## InGaZnO4 in the amorphous phase, Ga atom (bonded to 5 O; 3.43 Å from the defect) at an O vacancy holding two H (charge 0; as two H on metals; the missing O was bonded to 2 In, 1 Ga and 1 Zn; nearest metals Ga at 2.1 Å, In at 2.2 Å, Zn at 2.3 Å, In at 2.5 Å and Zn at 3.2 Å)
r2SCAN results
remark: such values missed their lab check; a learned potential made the glass; the sign means little, as η is near 1
quadrupole coupling C_Q of ⁷¹Ga: 13.6 MHz
field-gradient asymmetry η: 0.91